compound & symmetry & case & functional & remark & result \\
\hline
CeNi$_2$As$_2$ & I4/mmm & - & DFT-PBEsol & doubtful & density of states within about 0.2 eV of the Fermi level 1.263 states/eV per atom; spin polarisation near the Fermi level 27.39 % \\
PdNiGe$_2$(100) slab & Pmn2$_1$ & 5.3 Å film & DFT-PBEsol & - & density of states within about 0.2 eV of the Fermi level 0.439 states/eV per atom \\
ZrSeTe & P3m1 & isolated sheet, 2 layers & PW91 & - & density of states within about 0.2 eV of the Fermi level 0.254 states/eV per atom \\
Ga2PSb & P3m1 & - & DFT (LDA) & - & density of states within about 0.2 eV of the Fermi level 0.051 states/eV per atom \\
ordered W$_{0.5}$Mo$_{0.5}$(100) slab & Cmmm & 9.5 Å film & DFT-PBEsol & - & density of states within about 0.2 eV of the Fermi level 1.036 states/eV per atom \\
ordered Hf$_{0.5}$Ti$_{0.5}$GeSi(100) slab & C2 & 8.7 Å film & DFT-PBE & doubtful & density of states within about 0.2 eV of the Fermi level 0.466 states/eV per atom \\
Zr$_2$Ta$_3$ & R$\bar{3}$m & - & DFT-PBE & - & density of states within about 0.2 eV of the Fermi level 1.626 states/eV per atom \\
LiSc2Ga2 & P4/mbm & - & DFT (LDA) & - & density of states within about 0.2 eV of the Fermi level 0.764 states/eV per atom \\
rutile WO$_2$(100) slab & - & 7.5 Å film & revPBE & - & density of states within about 0.2 eV of the Fermi level 0.407 states/eV per atom \\
ordered NiGe$_{0.5}$Si$_{0.5}$(010) slab & Pmc2$_1$ & 11.3 Å film & DFT-r2SCAN & - & density of states within about 0.2 eV of the Fermi level 0.462 states/eV per atom \\
NiCu & C2/m & (100) surface, 16.2 Å film & vdW-DF-C09 & - & density of states within about 0.2 eV of the Fermi level 1.119 states/eV per atom; spin polarisation near the Fermi level -46.03 %; largest spin moment on one atom 0.350 μB \\
TiTaGe$_2$(010) slab & Amm2 & 7.6 Å film & DFT-PBE & - & density of states within about 0.2 eV of the Fermi level 0.855 states/eV per atom \\
Pd & Fm-3m & (111) surface, 13.4 Å film & DFT-PBE & - & density of states within about 0.2 eV of the Fermi level 2.174 states/eV per atom \\
ordered Ga$_{0.5}$Al$_{0.5}$Sb(010) slab & Cm & 5.6 Å film & DFT (LDA) & - & density of states within about 0.2 eV of the Fermi level 0.354 states/eV per atom \\
ZrGa2-type TiAl$_2$(010) slab & - & 18.1 Å film & WC & - & density of states within about 0.2 eV of the Fermi level 0.456 states/eV per atom \\
CoNiRu(010) slab & Imm2 & 3.5 Å film & DFT-PBEsol & - & density of states within about 0.2 eV of the Fermi level 2.418 states/eV per atom \\
HfTa$_2$C$_3$(10$\bar{1}$0) slab & P$\bar{3}$m1 & 5.5 Å film & DFT-PBE & - & density of states within about 0.2 eV of the Fermi level 0.541 states/eV per atom \\
NiAs-type TiS(10$\bar{1}$0) slab & - & 11.3 Å film & revPBE & - & density of states within about 0.2 eV of the Fermi level 0.874 states/eV per atom \\
dhcp Co(0001) slab & - & 13.9 Å film & WC & - & density of states within about 0.2 eV of the Fermi level 0.870 states/eV per atom; spin polarisation near the Fermi level -62.46 %; largest spin moment on one atom 1.719 μB \\
ZrPtGe$_2$ & Pmn2$_1$ & - & DFT-PBEsol & - & density of states within about 0.2 eV of the Fermi level 0.380 states/eV per atom \\
Cu$_3$Zn & Pmmm & - & DFT-PBEsol & - & density of states within about 0.2 eV of the Fermi level 0.305 states/eV per atom \\
beta-H$_2$CoO$_2$ & - & - & DFT-r2SCAN & - & density of states within about 0.2 eV of the Fermi level 0.995 states/eV per atom; spin polarisation near the Fermi level -100 %; largest spin moment on one atom 2.659 μB \\
Janus PtSSe & P3m1 & - & optB88-vdW & doubtful: it relaxed to a cell whose proportions differ from the given one's by over 8% & density of states within about 0.2 eV of the Fermi level 0.081 states/eV per atom \\
MoC & - & slab cut parallel to the (10$\bar{1}$0) plane, about 8 Å thick, with As for the outermost C & DFT-PBEsol & - & density of states within about 0.2 eV of the Fermi level 0.727 states/eV per atom \\